DFT results

We ran r²SCAN+rVV10 on amorphous Hf-Si-Al-O (cation ratio Hf:Si:Al = 59:30:11) (remark: a learned potential made the glass) and found that its Born effective charge averaged over Al atoms is 2.92 e, its Born effective charge averaged over Hf atoms is 4.71 e, its Born effective charge averaged over O atoms is -2.13 e and its Born effective charge averaged over Si atoms is 3.44 e.